DFT results

With rev-vdW-DF2, we obtain for NiCoGeSi (space group #26) (uniaxial strain ε = -4.5% along [100]) a calculated band gap Eg of 0.00 eV. With HSE06, we obtain for LiAlCo4Se8 (space group F-43m) a calculated band gap Eg of 1.17 eV.